First-principles data

Crystal, System, Method, Remark, Infrared band strength per cell for out-of-plane polarisation [km/mol]
bare Ru(0001), "band of the skeletal bend at C bonded to O and W (mixed with the skeletal bend at W bonded to five C and four Ru; the higher in wavenumber of 2 such; 5 modes per cell) at the reacting site after the step W(CO)6 → W(CO)5* + CO*, 1.0 nm² cell", PBEsol, not checked against measurements; the product may have lower forms, 16